Calculated properties

Calculations on brittle cleavage parallel to the (110) crystallographic plane of C [Fd-3m] with r2SCAN (remark: this method missed its lab check; leaves out plastic flow and lattice trapping) yield an ideally brittle (Griffith) mode I toughness, minimised over crack front orientation of 3.36 MPa m^0.5 and a maximum Griffith mode-I fracture toughness over crack-front directions of 3.44 MPa m^0.5.
With r2SCAN, we obtain for brittle cleavage parallel to the (110) crystallographic plane of InSb [F-43m] (remark: this method missed its lab check; leaves out plastic flow and lattice trapping) an ideally brittle (Griffith) mode I toughness, minimised over crack front orientation of 0.226 MPa m^0.5 and a maximum Griffith mode-I fracture toughness over crack-front directions of 0.242 MPa m^0.5.
Calculations on brittle cleavage parallel to the (100) crystallographic plane of Ir [Fm-3m] with r2SCAN (remark: this method missed its lab check; leaves out plastic flow and lattice trapping) yield an ideally brittle (Griffith) mode I toughness, minimised over crack front orientation of 1.96 MPa m^0.5 and a maximum Griffith mode-I fracture toughness over crack-front directions of 1.98 MPa m^0.5.
With r2SCAN, we obtain for cleavage on the (0001) plane of Pd2Al3 [P-3m1] (D513 structure) (remark: this method missed its lab check; leaves out plastic flow and lattice trapping) a mode I Griffith fracture toughness of 0.85 MPa m^0.5.